{"formula": "rhombohedral ordered Cd₀.₅Zn₀.₅S (112̄0) surface", "sg": "R3m, #160", "case": "thickness t = 9.9 Å", "xc": "HSE06@PBE", "valence band maximum below the vacuum level [eV]": 6.69}
{"formula": "SnGeSiN₄", "case": "thin (100)-oriented layer, with a thickness of about 14 Å, orientation given in the ordered crystal's own axes", "xc": "r2SCAN meta-GGA", "valence band maximum below the vacuum level [eV]": 5.03}
{"formula": "hexagonal LiCl (112̄0) surface", "sg": "P6₃mc, #186", "case": "thickness t = 7.9 Å", "xc": "vdW-DF-cx", "valence band maximum below the vacuum level [eV]": 7.49}
{"formula": "monoclinic PbGeO₂", "sg": "Pc, #7", "case": "two-dimensional (2D) nanosheet, 2-layer-thick film", "xc": "DFT-LDA", "valence band maximum below the vacuum level [eV]": 4.78}
{"formula": "monoclinic InTe (010) surface", "sg": "C2/m, #12", "case": "thickness t = 8.8 Å", "xc": "HSEsol", "valence band maximum below the vacuum level [eV]": 5.37}
{"formula": "ordered In₀.₅Ga₀.₅N", "case": "thin (112̄0)-oriented layer, with a thickness of about 8 Å, orientation given in the ordered crystal's own axes", "xc": "DFT (PBE)", "valence band maximum below the vacuum level [eV]": 5.40}
{"formula": "MoS₂", "case": "neutral Mo vacancy defect in a sheet, 36-atom host supercell", "xc": "DFT (PBE)", "valence band maximum below the vacuum level [eV]": 5.68}
{"formula": "HfTeS", "case": "two-dimensional (2D) nanosheet", "xc": "HSEsol", "valence band maximum below the vacuum level [eV]": 5.58}
{"formula": "costibite CoSbS (100) surface", "sg": "Pmn2₁, #31", "case": "thickness t = 3.6 Å", "xc": "r2SCAN meta-GGA", "valence band maximum below the vacuum level [eV]": 4.94}
{"formula": "matlockite-type BiOBr", "case": "two-dimensional (2D) nanosheet, 3-layer-thick film", "xc": "HSE06@PBE", "valence band maximum below the vacuum level [eV]": 7.75, "experimental value": "BiOBr (P4/nmm): ionisation energy = 5.94 eV (as-prepared powder, UPS)"}
{"formula": "orthorhombic CdSb (001) surface", "sg": "Pbca, #61", "case": "thickness t = 8.5 Å", "xc": "DFT (PBEsol)", "valence band maximum below the vacuum level [eV]": 4.50}
{"formula": "orthorhombic ordered Sc₀.₈In₀.₂N (010) surface", "sg": "Immm, #71", "case": "thickness t = 4.5 Å", "xc": "DFT (PBEsol)", "valence band maximum below the vacuum level [eV]": 3.90}